Q: What does HSE06 give for a nitrogen–silicon defect pair (Nᵢ–Si(Hf)) in monoclinic HfO₂ [P2₁/c] (charge 0, spin 1/2, about C1 symmetry, nucleus: Hf with 7 O at 2.00 to 2.19 Å, 3.07 Å from the atom with the most spin) (remark: this charge is never the stable one; the isotropic part lacks core polarization)?
A: The isotropic hyperfine coupling constant of ¹⁷⁷Hf is 19.8 MHz and the dipolar ¹⁷⁷Hf hyperfine coupling constant T (A∥ = a_iso + 2T) is 2.51 MHz.